## ZrFe₃(02-21) (R-3m)
DFT-r2SCAN results
surface energy: 2.34 J/m²